Calculated properties

bare Mo(110) slab, surface Mo atom (bonded to 10 Mo, and to N and Mo of the adsorbate; 0.1 Å above the adsorbate-free surface's top heavy atom; one of 2 alike) beside intact adsorbed Mo(NMe2)4, coverage = 0.89/nm2 by r2SCAN ΔSCF on r2SCAN+rVV10 geometries (remark: its lab check passed, but had no case like this; partly dissociated, with a bond stretched by over 18%) => binding energy of the Mo 3d5/2 photoemission line (zero at the Fermi level, calibrated using one measured line) 227.84 eV, ΔBE(Mo 3d5/2) vs. the substrate peak -0.05 eV, ΔBE_initial(Mo 3d5/2) vs. substrate peak 0.01 eV, relaxation contribution to the Mo 3d5/2 chemical shift with respect to the substrate peak -0.06 eV